Simulation summary

## Co3Ni3Si4 [Pmm2], neutral Si vacancy (site 2 of 4), relative to the pure elements, supercell of 30 atoms
r2SCAN+rVV10 results
remark: doubtful: it includes the strain energy of another functional's geometry
E_f: 2.64 eV

## Ta3MoS7Se [R3m], neutral Mo interstitial, 36-atom cell, from the pure elements
HSE06+D3(BJ) results
remark: doubtful: it includes the strain energy of another functional's geometry
E_f: 1.01 eV

## Mo5RuIrAl [Pmm2], neutral antisite Ir on the Ru sublattice, relative to the pure elements, supercell of 32 atoms
HSE06 results
remark: doubtful: it includes the strain energy of another functional's geometry
E_f: -0.13 eV

## BaPdSbO6 [P312], neutral Pd interstitial, relative to the pure elements, supercell of 27 atoms
BLYP results
remark: doubtful: it includes the strain energy of another functional's geometry
E_f: -1.19 eV

## Sn3Si13 [Cm], neutral Sn-on-Si antisite (site 3 of 13), 48-atom cell, Sn-rich
N12 results
remark: doubtful: it includes the strain energy of another functional's geometry
E_f: 0.04 eV

## ordered Hf0.5Zr0.5C [P-3m1], neutral C vacancy (next to 6 Zr), relative to the pure elements, supercell of 36 atoms
r2SCAN+SOC results
remark: doubtful: it includes the strain energy of another functional's geometry
E_f: 1.11 eV

## ZnNbF6 [P312], neutral F interstitial, relative to the pure elements, supercell of 24 atoms
r²SCAN results
E_f: -3.85 eV

## Pb7SeTe6 [I4/mmm], neutral Pb vacancy (site 3 of 4), relative to the pure elements, supercell of 28 atoms
r2SCAN+rVV10 results
remark: doubtful: it includes the strain energy of another functional's geometry
E_f: 2.07 eV

## FeCoNiB3 [Pm], neutral Co vacancy (site 1 of 2), relative to the pure elements, supercell of 48 atoms
SevenNet-0 (machine-learned potential) results
E_f: 1.14 eV

## Cd4Zn2S5Te [Cm], neutral Cd vacancy (site 2 of 4), relative to the pure elements, supercell of 24 atoms
SevenNet-l3i5 (machine-learned potential) results
E_f: 2.69 eV

## Cu4Hf3Sn4 [I-42m], neutral Hf vacancy (site 2 of 2), relative to the pure elements, supercell of 33 atoms
MACE-MPA-0+D3(BJ) (machine-learned potential) results
E_f: 2.16 eV

## InGa6As7 [R3], neutral Cu at an interstitial site, relative to the pure elements, supercell of 28 atoms
PET-MAD-S 1.6 (machine-learned potential) results
E_f: 1.45 eV

## ordered GaSe0.375S0.625 [P3m1], neutral antisite Se on the S sublattice (site 3 of 5), relative to the pure elements, supercell of 48 atoms
LDA results
remark: doubtful: it includes the strain energy of another functional's geometry
E_f: 0.32 eV

## Cr2PdTe6, neutral Te vacancy in a sheet, 36-atom cell, from the pure elements
r²SCAN results
E_f: 1.33 eV

## GeSi5 [P63mc], neutral Ge-on-Si antisite (site 2 of 5), 48-atom cell, Ge-rich
PET-OMat-S (machine-learned potential) results
E_f: 0.05 eV

## Ca8PdAu5 [I-4], neutral H at an interstitial site, relative to the pure elements, supercell of 28 atoms
PET-OMAD-S (machine-learned potential) results
E_f: -0.37 eV

## SrRh2Ga2 [I4/mmm], neutral Ga vacancy, relative to the pure elements, supercell of 25 atoms
r²SCAN results
E_f: 2.93 eV

## Ti2Pt3S5Se5 [P3m1], neutral S-on-Ti antisite (next to 6 S), 45-atom cell, from the pure elements
HSE06+D3(BJ) results
remark: doubtful: it includes the strain energy of another functional's geometry
E_f: 5.47 eV

## Mg14YMn [P-6m2], neutral Mg vacancy (next to 10 Mg and 2 Y), relative to the pure elements, supercell of 32 atoms
MACE-MPA-0 (machine-learned potential) results
E_f: 0.57 eV

## ScZrRh6 [P4/mmm], neutral Sc vacancy, 32-atom cell, from the pure elements
PET-OMat-S (machine-learned potential) results
E_f: 4.47 eV

## Ge5Si2C [Cmm2], neutral Ge vacancy (site 3 of 3), relative to the pure elements, supercell of 32 atoms
PBEsol results
E_f: 1.40 eV

## Sc2Ni5Cu5 [Pmmm], neutral Ni vacancy (next to 5 Cu and 3 Ni), relative to the pure elements, supercell of 24 atoms
PBEsol results
E_f: 1.43 eV

## Sr2Cu4SnGe3 [P-4m2], neutral Sr vacancy, 30-atom cell, from the pure elements
r2SCAN+D3(BJ)-ATM results
E_f: 4.00 eV

## Ga3Al3N4As2 [P3m1], neutral As vacancy (next to 3 Al and 1 Ga), relative to the pure elements, supercell of 36 atoms
PBEsol results
E_f: -0.99 eV